Computed values

gas-phase reaction [InMe2Br]2 → 2 InMe2Br
functional: PBE0-D3(BJ)
dissociation enthalpy (T = 298 K): 122.9 kJ mol⁻¹
molar reaction entropy Δ_rS_m at 298 K and 1 bar: 182 J/(mol K)

N_O in amorphous In-Ga-Zn-O (In:Ga:Zn = 4:2:3), mean over sites
functional: HISS
remark: a learned potential made the glass; not checked against measurements, and a related check on crystals missed; the sites that gave a value needn't be typical
reaction energy ΔE for V_O (charge +2) + ½N2 → filled site (charge -1) with E_F at the conduction band minimum (negative if favourable): -0.63 eV

gas-phase reaction CH3I → CH2I + H
functional: ωB97M-V//PBE0-D3(BJ) in PySCF
bond-breaking enthalpy at 298 K: 423.1 kJ mol⁻¹

free pair of neutral sulfur and argon atoms, lowest electronic state found, classical scattering by the repulsive part of the potential, by centre-of-mass energy
functional: scalar-relativistic PBE0
remark: not checked against measurements
momentum-transport cross section for collisions at 100 eV: 3.35 Å²
momentum-transport cross section for collisions at 300 eV: 1.93 Å²
momentum-transport cross section for collisions at 1000 eV: 0.827 Å²
momentum-transport cross section for collisions at 3000 eV: 0.355 Å²